DFT results

formula & method & remark & result \\
\hline
junction between Ge and In$_{0.3125}$Al$_{0.6875}$As$_{0.25}$P$_{0.75}$ on a (110) GaAs substrate & HSE06 + SOC & this method failed a lab check: barrier for electrons & electron barrier from the first layer into the second 0.0675 eV \\
junction between InAs and InAs$_{1-x}$P$_{x}$ (x = 0.3125) on a (001) InAs$_{0.6875}$P$_{0.3125}$ substrate & HSE06 + SOC & - & electron barrier from the first layer into the second 0.141 eV; hole barrier from the first layer into the second 0.153 eV; computed first layer's gap 0.310 eV; computed second layer's gap 0.605 eV \\